Computed values

Formula, System, Functional, Remark, Result
"Cd–Hf pair (neutral atoms, isolated)", "lowest electronic state found, unrestricted calculation", scalar-relativistic LDA, unlike r2SCAN's, net number of unpaired spins (2 Å apart) 2
an isolated pair of neutral S and Pd atoms, "lowest electronic state found, spin-unrestricted", scalar-relativistic r2SCAN, -, net number of unpaired spins (1.3 Å apart) 2; net number of unpaired spins (1.4 Å apart) 2; net number of unpaired spins (1.5 Å apart) 2; net number of unpaired spins (1.6 Å apart) 2; net number of unpaired spins (1.8 Å apart) 2; net number of unpaired spins (2 Å apart) 2
"Mo–Te pair (neutral atoms, isolated)", "lowest electronic state found, unrestricted calculation", scalar-relativistic r2SCAN, -, net number of unpaired spins (0.35 Å apart) 2; net number of unpaired spins (0.4 Å apart) 2; net number of unpaired spins (0.5 Å apart) 6; net number of unpaired spins (0.6 Å apart) 2; net number of unpaired spins (0.7 Å apart) 0.00; net number of unpaired spins (0.8 Å apart) 0.00
an isolated pair of neutral Rb and Lu atoms, "lowest electronic state found, spin-unrestricted", scalar-relativistic Hartree-Fock, unlike r2SCAN's, net number of unpaired spins (1.3 Å apart) 2; net number of unpaired spins (1.4 Å apart) 2; net number of unpaired spins (1.5 Å apart) 2
"Si–Sc pair (neutral atoms, isolated)", "lowest electronic state found, unrestricted calculation", scalar-relativistic r2SCAN, -, net number of unpaired spins (1.6 Å apart) 1; net number of unpaired spins (1.8 Å apart) 1; net number of unpaired spins (2 Å apart) 1
an isolated pair of neutral In and Hf atoms, "lowest electronic state found, spin-unrestricted", scalar-relativistic r2SCAN, -, net number of unpaired spins (1.5 Å apart) 3; net number of unpaired spins (1.6 Å apart) 3; net number of unpaired spins (1.8 Å apart) 1
"Na–Cd pair (neutral atoms, isolated)", "lowest electronic state found, unrestricted calculation", scalar-relativistic r2SCAN, -, net number of unpaired spins (1.8 Å apart) 1; net number of unpaired spins (2 Å apart) 1; net number of unpaired spins (2.2 Å apart) 1; net number of unpaired spins (2.4 Å apart) 1; net number of unpaired spins (2.6 Å apart) 1; net number of unpaired spins (2.8 Å apart) 1
"Na–La pair (neutral atoms, isolated)", "lowest electronic state found, unrestricted calculation", scalar-relativistic LDA, unlike r2SCAN's, net number of unpaired spins (0.5 Å apart) 0.00; net number of unpaired spins (0.8 Å apart) 2; net number of unpaired spins (0.9 Å apart) 2; net number of unpaired spins (1 Å apart) 2; net number of unpaired spins (1.1 Å apart) 2
an isolated pair of neutral Fe and Y atoms, "lowest electronic state found, spin-unrestricted", scalar-relativistic MP2, "less sure, as one determinant describes the pair poorly; unlike r2SCAN's", net number of unpaired spins (2 Å apart) 3
"Ga–Xe pair (neutral atoms, isolated)", "lowest electronic state found, unrestricted calculation", scalar-relativistic r2SCAN, -, net number of unpaired spins (2.2 Å apart) 1; net number of unpaired spins (2.4 Å apart) 1; net number of unpaired spins (2.6 Å apart) 1; net number of unpaired spins (2.8 Å apart) 1; net number of unpaired spins (3 Å apart) 1; net number of unpaired spins (3.25 Å apart) 1
an isolated pair of neutral Ca and Mn atoms, "lowest electronic state found, spin-unrestricted", scalar-relativistic r2SCAN, "spin-contaminated, so the true ground state's may differ", net number of unpaired spins (1.8 Å apart) 3; net number of unpaired spins (2 Å apart) 3; net number of unpaired spins (2.2 Å apart) 3; net number of unpaired spins (2.4 Å apart) 5; net number of unpaired spins (2.6 Å apart) 5; net number of unpaired spins (2.8 Å apart) 5
"Be–Re pair (neutral atoms, isolated)", "lowest electronic state found, unrestricted calculation", scalar-relativistic r2SCAN, -, net number of unpaired spins (0.15 Å apart) 1; net number of unpaired spins (0.2 Å apart) 1; net number of unpaired spins (0.25 Å apart) 1; net number of unpaired spins (0.3 Å apart) 1; net number of unpaired spins (0.35 Å apart) 1; net number of unpaired spins (0.4 Å apart) 1
an isolated pair of neutral Ga and Sb atoms, "lowest electronic state found, spin-unrestricted", scalar-relativistic r2SCAN, "spin-contaminated, so the true ground state's may differ", net number of unpaired spins (0.4 Å apart) 0.00
"V–Te pair (neutral atoms, isolated)", "lowest electronic state found, unrestricted calculation", scalar-relativistic CCSD(T), unlike r2SCAN's, net number of unpaired spins (1.4 Å apart) 3
"C–Ti pair (neutral atoms, isolated)", "lowest electronic state found, unrestricted calculation", scalar-relativistic LDA, unlike r2SCAN's, net number of unpaired spins (0.125 Å apart) 2; net number of unpaired spins (0.15 Å apart) 2; net number of unpaired spins (0.2 Å apart) 2; net number of unpaired spins (0.25 Å apart) 2; net number of unpaired spins (0.3 Å apart) 2; net number of unpaired spins (0.35 Å apart) 2
"Ne–Tc pair (neutral atoms, isolated)", "lowest electronic state found, unrestricted calculation", scalar-relativistic r2SCAN, -, net number of unpaired spins (1.8 Å apart) 5; net number of unpaired spins (2 Å apart) 5; net number of unpaired spins (2.2 Å apart) 5; net number of unpaired spins (2.4 Å apart) 5; net number of unpaired spins (2.6 Å apart) 5; net number of unpaired spins (2.8 Å apart) 5
"K–Br pair (neutral atoms, isolated)", "lowest electronic state found, unrestricted calculation", scalar-relativistic r2SCAN, "spin-contaminated, so the true ground state's may differ", net number of unpaired spins (1.5 Å apart) 0.00
"Cr–Ni pair (neutral atoms, isolated)", "lowest electronic state found, unrestricted calculation", scalar-relativistic r2SCAN, -, net number of unpaired spins (1.2 Å apart) 4; net number of unpaired spins (1.3 Å apart) 4; net number of unpaired spins (1.4 Å apart) 4; net number of unpaired spins (1.5 Å apart) 4; net number of unpaired spins (1.6 Å apart) 4
"C–Mn pair (neutral atoms, isolated)", "lowest electronic state found, unrestricted calculation", scalar-relativistic r2SCAN, -, net number of unpaired spins (1.4 Å apart) 3
"P–Cs pair (neutral atoms, isolated)", "lowest electronic state found, unrestricted calculation", scalar-relativistic r2SCAN, -, net number of unpaired spins (1.2 Å apart) 0.00; net number of unpaired spins (1.3 Å apart) 0.00; net number of unpaired spins (1.4 Å apart) 0.00; net number of unpaired spins (1.5 Å apart) 0.00; net number of unpaired spins (1.6 Å apart) 0.00; net number of unpaired spins (1.8 Å apart) 0.00
"Ti–Ni pair (neutral atoms, isolated)", "lowest electronic state found, unrestricted calculation", scalar-relativistic r2SCAN, -, net number of unpaired spins (0.2 Å apart) 4; net number of unpaired spins (0.4 Å apart) 0.00; net number of unpaired spins (0.45 Å apart) 2; net number of unpaired spins (0.5 Å apart) 2; net number of unpaired spins (0.6 Å apart) 2; net number of unpaired spins (0.7 Å apart) 2
"Br–Cs pair (neutral atoms, isolated)", "lowest electronic state found, unrestricted calculation", scalar-relativistic ωB97M-V, unlike r2SCAN's, net number of unpaired spins (1.4 Å apart) 0.00
"Zn–Ta pair (neutral atoms, isolated)", "lowest electronic state found, unrestricted calculation", scalar-relativistic MP2, unlike r2SCAN's, net number of unpaired spins (2.6 Å apart) 3
"Be–As pair (neutral atoms, isolated)", "lowest electronic state found, unrestricted calculation", scalar-relativistic LDA, unlike r2SCAN's, net number of unpaired spins (2 Å apart) 1